optPBE-vdW run on Pb₄Sn₂Mg₂Te₇S (space group P1) (remark: doubtful: it includes the strain energy of another functional's geometry) finished: energy of mixing from Pb2SnMgTe4 and Pb2SnMgS4 in the C2/m structure = 9.425 meV/atom